Simulation summary

Compound & Symmetry & Theory & V/N [Å³/atom] \\
\hline
SnSi7 & P-43m & DFT (r2SCAN) & 21.7 \\